Formula	Symmetry	Method	Softest optical mode frequency at q = 0 (negative if unstable) [cm-1]
InGaPAs	R3m	PBE+D3(BJ)	50.04